Simulation summary

When hexagonal LuZrZn₆ (P6̄m2) is calculated with r2SCAN meta-GGA, the mass per unit volume is 8.259 g/cm³, the nearest-neighbor distance averaged over all atoms is 2.728 Å, the unit-cell edge length a is 5.935 Å, the c lattice constant is 4.340 Å and the mean bond length between the Lu site and its 12 nearest neighbours is 2.910 Å.

When tetragonal Ca₄Cl₃FAt₄ (I4̄2m) is calculated with HSE06+D3, the mass per unit volume is 5.061 g/cm³, the nearest-neighbor distance averaged over all atoms is 2.870 Å, the unit-cell edge length a is 6.236 Å, the c lattice constant is 18.99 Å, the average nearest-neighbor distance around F (CN = 4) is 2.542 Å and the average nearest-neighbor distance around Cl (CN = 4) is 2.771 Å.

When trigonal Sn₃WS₂Se₃ (P3m1) is calculated with r2SCAN+rVV10, the mass per unit volume is 6.446 g/cm³, the nearest-neighbor distance averaged over all atoms is 2.592 Å, the unit-cell edge length a is 3.603 Å, the c lattice constant is 19.27 Å and the mean bond length between the W site and its 3 nearest neighbours is 2.508 Å.

When rhombohedral TlMnF₆ (R3̄) is calculated with r2SCAN meta-GGA, the mass per unit volume is 5.340 g/cm³, the nearest-neighbor distance averaged over all atoms is 1.938 Å, the c lattice constant is 14.28 Å and the mean bond length between the Mn site and its 6 nearest neighbours is 1.903 Å.

We ran r2SCAN meta-GGA on tetragonal TiMo₂CN₂ (I4mm) and found that its mass per unit volume is 7.560 g/cm³, its nearest-neighbor distance averaged over all atoms is 2.073 Å, its unit-cell edge length a is 2.991 Å, its c lattice constant is 13.74 Å and its mean bond length between the Mo site and its 6 nearest neighbours is 2.233 Å.

When monoclinic barium molybdate (BaMoO₄) (P2₁/m) is calculated with r2SCAN meta-GGA, the mass per unit volume is 4.796 g/cm³, the nearest-neighbor distance averaged over all atoms is 1.910 Å, the unit-cell edge length a is 4.723 Å, the b-axis length is 5.881 Å, the c lattice constant is 7.498 Å and the angle between the a and c axes of the conventional cell is 98.70 deg. Measurements on BaMoO4 (scheelite, I41/a) find a density of 4.975 g/cm³.

When monoclinic MoRh (P2/m) is calculated with r2SCAN meta-GGA, the mass per unit volume is 11.41 g/cm³, the nearest-neighbor distance averaged over all atoms is 2.700 Å, the unit-cell edge length a is 4.801 Å, the b-axis length is 2.731 Å, the c lattice constant is 6.802 Å and the angle between the a and c axes of the conventional cell is 103.1 deg.

We ran r2SCAN meta-GGA on tetragonal Cr₂IrAu₅ (I4/mmm) and found that its mass per unit volume is 16.29 g/cm³, its nearest-neighbor distance averaged over all atoms is 2.844 Å, its unit-cell edge length a is 5.688 Å, its c lattice constant is 8.071 Å, its average nearest-neighbor distance around Ir (CN = 12) is 2.847 Å and its average nearest-neighbor distance around Au (CN = 12) is 2.847 Å.